Q: What does B3LYP-D4/C-PCM give for the Si–Si bond-breaking reaction of NH<sub>4</sub>⁺/F⁻ with SiH<sub>2</sub>(SiH<sub>3</sub>)-SiH<sub>3</sub>, a cluster model for silicon, in water (microsolvated by 3 additional H2O, c(preassociated etchant) = 1 mol/L, associative path) (remark: this method missed its lab check)?
A: The ΔG at 25 °C from the lower to the upper of the two points defining the ωB97M-V barrier is 125.2 kJ/mol.

Q: What does HSE06 + transition-state theory with a kT/h prefactor give for a Si dangling bond (three O back bonds) near the SiO<sub>2</sub>/Si(001) interface (model 2) (2.6 Å into the amorphous SiO2 from interface 1, total charge 0, reaction: Si-H + H2O → Si-OH + H2) (remark: one path at one site in one model; the products have a lower arrangement; not checked against measurements)?
A: The zero-point-corrected log10 of the reverse reaction rate in s⁻¹ at 125 °C is -20.2 and the zero-point-corrected log10 of the reverse reaction rate in s⁻¹ at 400 °C is -6.4.

Task: estimate the ωB97M-V//r2SCAN+rVV10 result for AlHMe2 adsorbed on bare anatase TiO2(101) (molecular adsorbate, areal density 0.86 nm⁻²) (remark: not checked against measurements; counts from the monomer, though the vapour can be largely dimers).
Answer: E<sub>ad</sub> (negative values indicate attraction to the surface) -1.96 eV

Q: What does r2SCAN+rVV10 give for a free-standing (001) slab of tetragonal (P42/nmc) HfO<sub>2</sub> with 6 cation layers (-1.5% biaxially strained bare slab, indexed to a 3.6 × 3.6 × 5.2 Å cell) (remark: not checked against measurements)?
A: The cation Bader charge averaged over cation layer 1 on both sides (layer 1 = outermost) is 2.58 e, the cation Bader charge averaged over cation layer 2 on both sides (layer 1 = outermost) is 2.65 e and the cation Bader charge averaged over cation layer 3 on both sides (layer 1 = outermost) is 2.65 e.

Q: What does ωB97M-V/SMD//B3LYP-D4 with 12 explicit outer waters give for [NiF<sub>2</sub>(H<sub>2</sub>O)<sub>4</sub>]+ in aqueous media (octahedral, spin multiplicity 2)?
A: The Σq_IAO(outer H2O) is 0.53 e.

Q: What does LAK on r2SCAN geometries give for an O atom (bonded to 2 Ga and 1 Zn; 3.26 Å from the defect) (the lower in coupling of 2 such) at an O vacancy (charge +2; the missing O was bonded to 3 Ga; nearest metals Ga at 2.4 Å, Ga at 2.5 Å, Ga at 2.6 Å, Ga at 2.8 Å and Zn at 3.0 Å) in amorphous GaZnO_x (Ga/Zn = 2/1) (remark: such values missed their lab check; a learned potential made the glass; includes a lasting rearrangement of the glass)?
A: The NQCC C_Q for ¹⁷O is 3.03 MHz.

Q: What does HSE06 give for a defect pair of interstitial hydrogen and a substitutional phosphorus impurity at the silicon site in beta-Si<sub>3</sub>N<sub>4</sub> (charge -1, spin 1/2, about C1 symmetry, nucleus: H with 1 N at 1.02 Å, part of the defect, 2.65 Å from the atom with the most spin) (remark: this charge is never the stable one)?
A: The ¹H isotropic hyperfine coupling constant is -0.04 MHz, the ¹H dipolar hyperfine coupling T (A∥ = a<sub>iso</sub> + 2T) is 2.20 MHz and the local spin population from Voronoi analysis is 0.002 electrons.

Q: What does r²SCAN give for Sc on Hf's site next to interstitial H in HfZrO4 in Pc (polar orthorhombic phase, Hf and Zr in alternate (001) planes, charge +1, C1 symmetry, atom: the defect's H, with 1 O, 1 Sc and 1 Zr as neighbours)?
A: The Einstein wavenumber ν̃_E in the stiffest direction with the remaining atoms held fixed is 3406 cm^-1, the middle principal Einstein frequency of the atom with the rest of the lattice held fixed is 946 cm^-1 and the Einstein wavenumber along the softest principal axis (all other atoms fixed) is 784 cm^-1.

Task: estimate the r2SCAN with half a core hole result for an O atom (neighbours Ga at 1.85 Å (which has 4 O), Zn at 1.90 Å (4 O), Zn at 1.97 Å (5 O)) in amorphous indium gallium zinc oxide with an atomic ratio of In:Ga:Zn = 1:2:1 (quenched sample no. 3, free of defects, convolved with a 1 eV broadening function, energies calibrated on the observed peak of ZnO) (remark: not checked against measurements; a learned potential made the glass).
Answer: σ<sub>peak</sub> (O K-edge absorption, 1st of 2 peaks) 1.27 Mb and peak absorption cross section at the oxygen K edge (2nd peak out of 2) 0.76 Mb

Q: What does rev-vdW-DF2 give for W(CH3NCH2)(N(CH3)2) adsorbed on Si-terminated tetragonal WSi2(112)?
A: The shortest W-Si distance (adsorbate W, surface Si) is 2.50 angstrom, the shortest W(adsorbate)–W(surface) bond length is 3.08 angstrom, the shortest C-Si distance (adsorbate C, surface Si) is 1.93 angstrom, the shortest N-Si distance (adsorbate N, surface Si) is 1.86 angstrom, the r<sub>max</sub>(W–N), adsorbate-internal bonds is 2.25 angstrom and the r<sub>max</sub>(C–N), adsorbate-internal bonds is 1.48 angstrom.

Task: estimate the r²SCAN result for an O atom (bonded to 2 In and 1 Ga at 1.83 to 2.24 Å) in amorphous InGaO_x (In/Ga = 1/1) (pristine, quenched model 4) (remark: such values missed their lab check; a learned potential made the glass).
Answer: NQCC C_Q for ¹⁷O 3.76 MHz and η<sub>Q</sub> 0.23

Task: estimate the rev-vdW-DF2 result for CH2C adsorbed on Si-terminated HfSi(210) (axes b < c < a).
Answer: shortest C-Si distance (adsorbate C, surface Si) 1.90 angstrom, shortest C-Hf distance (adsorbate C, surface Hf) 2.21 angstrom, C–C bond distance in the adsorbate 1.38 angstrom and C–H bond length in the adsorbate 1.10 angstrom